DFT results

PBEsol on HSE06 geometries run on silicon (Si), Tc_i center, charge -1, spin 1, about Td symmetry, nucleus: Si with 4 Si at 2.35 to 2.36 Å, 5.93 Å from the atom with the most spin, mean of 12 alike (remark: sensitive to the k-mesh; the isotropic part lacks core polarization) finished: isotropic HFCC of ²⁹Si = -6.43 MHz, axial component b of the ²⁹Si hyperfine tensor (A∥ = a + 2b) = -0.35 MHz